Formula; System; Method; Remark; Result
α-cristobalite SiO2(101) surface with a single-silanol density of 4.9 nm⁻²; reaction O-H* + Co(acac)3 → O-Co(acac)2* + Hacac (first ligand exchange), surface supercell of 1.63 nm²; HSE06-D3(BJ)//r2SCAN+rVV10; "r2SCAN+rVV10 missed its lab check on barriers; a structure isn't fully relaxed; its electronic state is in doubt; the saddle may be that of another motion"; "activation barrier (from the adsorbed state) 1.32 eV; transition-state energy (relative to the separated reactants) -0.12 eV; reverse barrier (from the adsorbed products) 1.06 eV"
clean AlN(0001)-2×2 with Al adatoms; "reaction AlCl3(g) → AlCl2* + Cl* (dissociative adsorption; AlCl2 goes to the Al adatom and Cl to the Al rest atom) at an adatom and the nearest rest atom (bare Al and bare Al), 1.00 nm² cell"; r2SCAN+rVV10; "this method missed its lab check on barriers; a barrierless path may exist; a lower path may exist; one fragment hasn't reached its own site; the saddle may be that of another motion"; "activation barrier (from the adsorbed state) 0.75 eV; transition-state energy (relative to the separated reactants) -2.50 eV"
C(100)-(2×1):H diamond with one H per dimer C; etch step (*C)2(*CH)CH + HF(g) → (*C)2CHF + *CH2 (HF breaking the C-C dimer bond), in-plane cell area of 1.01 nm²; HSE06-D3(BJ)//r2SCAN+rVV10 with a ωB97M-V cluster correction; r2SCAN+rVV10 missed its lab check on barriers; "activation barrier (from the adsorbed state) 3.08 eV; transition-state energy (relative to the separated reactants) 2.95 eV; reverse barrier 1.45 eV"
otherwise H-covered Ge(001)-2×1; "reaction SiHCl3(g) → SiHCl2* + Cl* (dissociative adsorption; SiHCl2 goes to the Ge atom and Cl to the Sn atom) at neighbouring atoms of two dimers in one row (bare Ge and bare Sn), 2.56 nm² cell"; HSE06-D3(BJ)//r2SCAN+rVV10 with a ωB97M-V cluster correction; r2SCAN+rVV10 missed its lab check on barriers; "activation barrier (from the adsorbed state) 0.53 eV; transition-state energy (relative to the separated reactants) -0.13 eV; reverse barrier 1.71 eV; overall barrier (largest rise from any state to a later one) 0.53 eV"
dimerized silicon (100)-(2×1) with one Si–H bond per dimer atom; reaction Si-H* + BEt3 → Si-BEt2* + C2H6 (ligand exchange on a hydrogen-ended surface), simulation cell of area 1.18 nm²; HSE06-D3(BJ)//r2SCAN+rVV10; not checked against measurements; "activation barrier (from the adsorbed state) 0.87 eV; transition-state energy (relative to the separated reactants) 0.30 eV; reverse barrier (from the adsorbed products) 0.92 eV; overall barrier (largest rise from any state to a later one, desorption included) 0.87 eV"
(NH2 + H)/GaN(10-10) (1 NH2 per top Ga site, 1 H per top N site); etch step *Ga + *NH2 + HF(g) + NH3(g) → *Ga-F + NH3(g) + NH3(g) (HF turning NH2 into NH3, with NH3 as the proton's relay), in-plane cell area of 0.99 nm²; RPBE//r2SCAN+rVV10; "not checked against measurements; a barrierless path may exist; a higher saddle may lie on the way; the saddle covers only a later part of the step"; "activation barrier (from the start of the path) 0.61 eV; transition-state energy (relative to the separated reactants) -0.13 eV; overall barrier (largest rise from any state to a later one, desorption included) 0.63 eV"
monolayer MoSe2; etch step ClF3(g) → ClF2 (near the surface, with no covalent bond to it) + F (on 1 Se), where the ClF2 is held as an anion (ClF3 breaking its Cl-F bond), in-plane cell area of 1.51 nm²; RPBE//r2SCAN+rVV10; not checked against measurements; "activation barrier (from the adsorbed state) 0.04 eV; transition-state energy (relative to the separated reactants) 0.03 eV; reverse barrier 0.41 eV"
amorphous silicon oxycarbide with 9% C and no H (modelled as Si42C10O64); reaction Si-O + CH3OH → Si-OCH3 + H-O of one molecule with one Si-O bond, at the bond with the lowest transition state found; r2SCAN+rVV10; "barely checked against measurements; the glass is a bond-switching model; probably about 0.2 eV too low, to judge by coupled cluster on molecules; includes the molecule's move from another atom, where it may react more easily"; activation barrier (from the molecule's lowest state beside the bond) 0.66 eV
dimerized Si0.5Ge0.5(100)-(2×1) with all dimer atoms singly capped by hydrogen; etch step (*GeH)(*Si)2Si(OH) + H2O(g) + H2O(g) → (*GeH)(*Si)Si(OH)2 + *SiH + H2O(g) (H2O breaking the Si-Si back bond, with a second H2O as the proton's relay), reactant geometry at Si: r(Si–O) = 1.66, r(Si–Si) = 2.35 and 2.36, r(Si–Ge) = 2.47 Å, scissile bond 2.36 Å, A_cell = 1.22 nm²; r2SCAN+rVV10; "this method missed its lab check on barriers; one random arrangement of the alloy"; "activation barrier (from the adsorbed state) 1.55 eV; transition-state energy (relative to the separated reactants) 0.56 eV; reverse barrier (from the adsorbed products) 1.48 eV"
a-SrTiO3; reaction Ti-O + NH3 → Ti-NH2 + H-O of one molecule with one Ti-O bond, at one 1.92 Å bond picked as typical, with the attacked Ti bonded to 5 O, and the leaving O to 3 Ti and 2 Sr at angles of 84°, 92°, 102° and 114° to the bond; r2SCAN+rVV10; "barely checked against measurements; a learned potential made the glass; other bonds change too; probably about 0.2 eV too low, to judge by coupled cluster on molecules; the search is unsure in glasses with a metal; includes the molecule's move from another atom, where it may react more easily; the attacked bond doesn't fully break"; activation barrier (from the molecule's lowest state beside the bond) 1.14 eV
F-covered monoclinic ZrO2(-111), 18.0 F atoms/nm²; ligand transfer F* + Si(CH3)3(NMe2) → NMe2* + SiF(CH3)3, which hands NMe2 to a top Zr atom (originally bonded to 5 F and 3 O), cell area 1.33 nm²; rev-vdW-DF2//r2SCAN+rVV10; "r2SCAN+rVV10 missed its lab check on barriers; a lower path may exist; the starting site has a lower form; the surface is metastable, as it has a lower form"; "activation barrier (from the adsorbed state) 1.12 eV; transition-state energy (relative to the separated reactants) 0.61 eV; reverse barrier (from the adsorbed products) 0.94 eV; overall barrier (largest rise from any state to a later one, desorption included) 1.12 eV"
H/Ge(001)-(2×1); "reaction GeH3SiH3(g) + H* → GeH3* + SiH4(g) (exchange with a surface group; the molecule's Ge atom gives one of its own H atoms to the leaving group, and takes the surface's) at a surface Ge atom, surface supercell of 2.56 nm²"; ωB97M-V//r2SCAN+rVV10; "not checked against measurements; the saddle covers only part of the step"; "activation barrier (from the adsorbed state) 1.61 eV; transition-state energy (relative to the separated reactants) 1.10 eV; reverse barrier (from the adsorbed products) 1.82 eV; overall barrier (largest rise from any state to a later one, desorption included) 1.61 eV"
otherwise clean GaAs(110); "reaction PH3(g) + Cl* → PH2* + HCl(g) (exchange with a surface group; the molecule's H atom bonds to the surface group's Cl atom, and the rest of the molecule stays on the surface) at a surface Ga atom, a neighbouring As bears H, 1.35 nm² cell"; RPBE//r2SCAN+rVV10; "not checked against measurements; a lower path may exist; the barrier may be largely the molecule's release from another site"; "activation barrier (from the adsorbed state) 1.37 eV; transition-state energy (relative to the separated reactants) 1.04 eV; reverse barrier (from the adsorbed products) 0.07 eV; overall barrier (largest rise from any state to a later one, desorption included) 1.37 eV"
hydroxylated α-Al2O3(0001) surface bearing 5.1 terminal OH and 5.1 bridging OH per nm²; reaction O-H* + MgCp2 → O-Mg(C5H5)* + CpH (first ligand exchange), simulation cell of area 1.37 nm²; rev-vdW-DF2//r2SCAN+rVV10; "r2SCAN+rVV10 missed its lab check on barriers; other bonds change too"; "activation barrier (from the adsorbed state) 0.59 eV; transition-state energy (relative to the separated reactants) -0.78 eV; reverse barrier (from the adsorbed products) 0.89 eV"
β-Si3N4(0001) surface with 6.0 NH2 groups and 6.0 NH groups per nm²; etch step (*N)2(*NH)Si(SH) + HF(g) + H2O(g) → (*N)2(*NH)SiF + H2O(g) + H2S(g) (HF replacing SH, with H2O as the proton's relay), in-plane cell area of 1.50 nm²; r2SCAN+rVV10; "this method missed its lab check on barriers; a barrierless path may exist; a higher saddle may lie on the way"; activation barrier (from the adsorbed state) 1.98 eV
a-CaMgSi2O6; reaction Si-O + HF → Si-F + H-O of one molecule with one Si-O bond, bond with min. E_TS among those tested; PBE0-D3(BJ) on r2SCAN+rVV10 geometries; "barely checked against measurements; a learned potential made the glass; probably about 0.2 eV too low, to judge by coupled cluster on molecules; the search is unsure in glasses with a metal; the molecule may have easier ways to react; the attacked bond doesn't fully break; includes the molecule's move from another atom, where it may react more easily"; activation barrier (from the molecule's lowest state beside the bond) 0.09 eV
Ru(10-10) with 6.5 Cl per nm² on its terrace; etch step *RuCl3 + *Cl → RuCl4(g) (the Ru is an adatom, and takes Cl from the terrace), 0.92 nm² cell; r2SCAN+rVV10; "not checked against measurements; its electronic state is in doubt; r2SCAN+rVV10's magnetism here may be an artefact"; "activation barrier 0.51 eV; reverse barrier (from the adsorbed products) 0.39 eV"
H-terminated 4H-SiC(000-1); reaction Cl(g) + H* → HCl(g) (abstraction by a radical) at a surface C atom, simulation cell of area 0.98 nm²; RPBE//r2SCAN+rVV10; "r2SCAN+rVV10 missed its lab check on barriers; a state is metallic, and so sensitive to the k-mesh; no saddle was found; the surface has already gained unpaired spins"; activation barrier (from the adsorbed state) 0.71 eV
bare Rh(111) facet; "reaction NMe2* → NMe* + CH3* (ligand's decomposition on a metal; following HNMe2 → NMe2* + H), surface supercell of 0.99 nm²"; rev-vdW-DF2//r2SCAN+rVV10; "not checked against measurements; its electronic state is in doubt; r2SCAN+rVV10's magnetism here may be an artefact"; "activation barrier 1.53 eV; reverse barrier 1.65 eV"
hydroxylated HfO2(-111) of the monoclinic phase, with 2.3 terminal and 2.3 bridging OH groups per nm²; "reaction O-SiH3* + H2O → O-SiH2(OH)* + H2 (co-reactant's ligand exchange; following O-H* + SiH3(NiPr2) → O-SiH3* + HNiPr2; the grafted Si is bonded to two O of the surface), simulation cell of area 1.31 nm²"; RPBE//r2SCAN+rVV10; "r2SCAN+rVV10 missed its lab check on barriers; a higher saddle may lie on the way; the barrier may be largely the molecule's release from another site"; "activation barrier (from the adsorbed state) 1.06 eV; transition-state energy (relative to the separated reactants) 0.36 eV"
amorphous GeS2; reaction Ge-S + H2S → Ge-SH + H-S of one molecule with one Ge-S bond, at the bond with the lowest transition state found; rev-vdW-DF2 on r2SCAN+rVV10 geometries; "barely checked against measurements; a learned potential made the glass; probably about 0.2 eV too low, to judge by coupled cluster on molecules; the attacked bond doesn't fully break"; activation barrier (from the molecule's lowest state beside the bond) 0.78 eV
otherwise clean InP(110); "reaction In(CH3)2* → InCH3* + CH3* (decomposition of an adsorbed fragment; the group's CH3 moves to a surface In atom that is bonded to its site, and its In atom bonds to a surface In atom that is bonded to its site) at two bonded surface atoms (In-CH3 and P-In(CH3)2), 1.47 nm² cell"; RPBE//r2SCAN+rVV10; "r2SCAN+rVV10 missed its lab check on barriers; the surface rearranged as it relaxed"; "activation barrier (from the start of the path) 0.58 eV; reverse barrier 0.38 eV"
clean Ge(001)-2×1; reaction S (adatom) + Ge (top layer) → S (top layer) + Ge (adatom) (an adatom's exchange into the top layer), 2.56 nm² cell; HSE06-D3(BJ)//r2SCAN+rVV10; not checked against measurements; "activation barrier 1.21 eV; reverse barrier (from an intermediate) 0.87 eV"
hydrogenated amorphous silicon (a-Si:H) containing 10% hydrogen (H12Si108 supercell); reaction Si-H + HBr → Si-Br + H2 of one molecule with one Si-H bond, averaged over 2 representative bonds; r2SCAN+rVV10; "barely checked against measurements; a learned potential made the glass; probably about 0.2 eV too low, to judge by coupled cluster on molecules; the molecule may have easier ways to react"; activation barrier (from the molecule's lowest state beside the bond) 0.11 eV
amorphous Hf2Si2O5N2; reaction Si-N + HBr → Si-Br + H-N of one molecule with one Si-N bond, at one 1.78 Å bond picked for a low transition state, with the attacked Si bonded to 2 O and 2 N, and the leaving N to 1 Si and 3 Hf at angles of 98°, 112° and 136° to the bond; rev-vdW-DF2 on r2SCAN+rVV10 geometries; "barely checked against measurements; a learned potential made the glass; other bonds change too; probably about 0.2 eV too low, to judge by coupled cluster on molecules; the search is unsure in glasses with a metal; the highest of 2 saddles; includes the molecule's move from another atom, where it may react more easily; a higher saddle may lie on the way"; activation barrier (from the molecule's lowest state beside the bond) 1.51 eV
hydrogenated amorphous silicon carbide (SiC:H) with 42% H (modelled as Si40C44H60); reaction Si-C + HBr → Si-Br + H-C of one molecule with one Si-C bond, at the bond with the lowest transition state found; r2SCAN+rVV10; "barely checked against measurements; the glass is a bond-switching model; probably about 0.2 eV too low, to judge by coupled cluster on molecules; counts from a state in which the molecule or bond has already parted; the molecule is no longer intact at the start"; activation barrier (from the molecule's lowest state beside the bond) 0.52 eV
ScF3(100) at its fivefold site; ligand transfer F* + AlCl2(CH3) → Cl* + AlFCl(CH3), which hands Cl to a top Sc atom (originally bonded to 5 F), 1.62 nm² cell; ωB97M-V//r2SCAN+rVV10; "r2SCAN+rVV10 missed its lab check on barriers; no saddle was found"; activation barrier (from the adsorbed state) 2.77 eV
amorphous Si2N2O surface with 1.7 NH2/nm², 3.4 OH/nm² and 3.4 NH/nm²; etch step (*N)(*O)2Si(NH2) + HF(g) + NH3(g) → (*N)(*O)2SiF + NH3(g) + NH3(g) (HF replacing NH2, with NH3 as the proton's relay), central Si with r(Si–O) = 1.63, 1.64 Å and r(Si–N) = 1.71, 1.72 Å before reaction, scissile bond 1.71 Å, A_cell = 1.18 nm²; r2SCAN+rVV10; "this method missed its lab check on barriers; a higher saddle may lie on the way; a proton is already shared or passed in the adsorbed state; its edge-sharing tetrahedra may be unusually reactive; one patch of a glass that a learned potential made; one site of one small amorphous model; other bonds change too; the saddle covers only a later part of the step; the saddle may be that of another motion; the surface is metastable, as it has a lower form"; activation barrier (from the adsorbed state) 0.43 eV
amorphous InGaZnO4; reaction Ga-O + H2O → Ga-OH + H-O of one molecule with one Ga-O bond, at the bond with the lowest transition state found; r2SCAN on r2SCAN+rVV10 geometries; "barely checked against measurements; a learned potential made the glass; probably about 0.2 eV too low, to judge by coupled cluster on molecules; the search is unsure in glasses with a metal; the molecule may have easier ways to react; a higher saddle may lie on the way; includes the molecule's move from another atom, where it may react more easily"; activation barrier (from the molecule's lowest state beside the bond) 0.87 eV
bare Ni(100); etch step CH3F(g) → CH3 (on 2 Ni) + F (on 2 Ni) (CH3F breaking its C-F bond), 0.96 nm² cell; RPBE//r2SCAN+rVV10; "not checked against measurements; a lower path may exist"; "activation barrier (from the adsorbed state) 1.11 eV; transition-state energy (relative to the separated reactants) 1.36 eV; reverse barrier 1.86 eV; overall barrier (largest rise from any state to a later one) 1.36 eV"
bare (001) surface of monoclinic WO3; reaction NH3 → NH2* + H* (dissociative adsorption), surface supercell of 1.08 nm²; HSE06-D3(BJ)//r2SCAN+rVV10; "r2SCAN+rVV10 missed its lab check on barriers; the saddle may be that of another motion"; "activation barrier (from the adsorbed state) 2.17 eV; transition-state energy (relative to the separated reactants) 0.78 eV; reverse barrier 0.04 eV"
Ta(110) with 4.9 Cl per nm² on its terrace; etch step *TaOCl2 + *Cl → TaOCl3(g) (the Ta is an adatom, and takes Cl from the terrace), 1.23 nm² cell; rev-vdW-DF2//r2SCAN+rVV10; "not checked against measurements; a higher saddle may lie on the way"; "activation barrier 0.54 eV; reverse barrier (from the adsorbed products) 0.23 eV; overall barrier (largest rise from any state to a later one, desorption included) 3.94 eV"